First-principles data

| formula | symmetry | case | method | remark | A(¹¹B) principal value (smallest in magnitude) [MHz] | intermediate-magnitude principal value of A(¹¹B) [MHz] | principal ¹¹B hyperfine coupling constant with the largest absolute value [MHz] | core contribution to A<sub>iso</sub>(¹¹B) [MHz] |
|---|---|---|---|---|---|---|---|---|
| BN | F-43m | B on N's site, charge +3, spin 1/2, about C1 symmetry, nucleus: B with 4 N at 1.53 to 1.61 Å, 2.32 Å from the atom with the most spin | HSE06 hybrid DFT | this charge is never the stable one; in a test radical the isotropic part was over 25% off the all-electron value | 11.6 | 13.3 | 16.8 | -0.66 |
| diamond cubic Si | Fd-3m | B on Si's site next to Te on Si's site, charge 0, spin 1/2, about Cs symmetry, nucleus: B with 3 Si at 2.07 Å and 1 Te at 2.40 Å, part of the defect, 4.24 Å from the atom with the most spin | HSE06 hybrid DFT | the cell is far too small for this state; sensitive to the k-mesh; in a test radical the isotropic part was over 25% off the all-electron value | -0.25 | -0.26 | 7.24 | -3.28 |